DFT (r2SCAN) run on MgTi2Pt4Zn (space group R-3m, no. 166) finished: minimum Ti–Pt interatomic distance = 2.68 Å, minimum Pt–Zn interatomic distance = 2.69 Å, minimum Mg–Pt interatomic distance = 2.71 Å
r²SCAN+rVV10 run on BaPb2SnS4 (space group Imma, no. 74) finished: computed band-gap energy = 0.57 eV
hybrid DFT (HSE06) run on calcium pyroborate (space group P-1, no. 2) finished: computed minimum direct band gap = 6.80 eV, computed band gap in the presence of spin-orbit coupling = 6.52 eV
DFT (r2SCAN) run on Ni5P2 (space group P63cm, no. 185) finished: average Bader charge of Ni = 0.15 e, average Bader charge of P = -0.38 e